Compound & Theory & Remark & Defect segregation energy, E$_{seg}$, from the TaN bulk to the boundary (negative for attraction) [eV] \\
\hline
diffusion of the F interstitial or interstitialcy along the (10-12) twin boundary in WC-type TaN & DFT (PBEsol) & not checked against measurements & -3.42 \\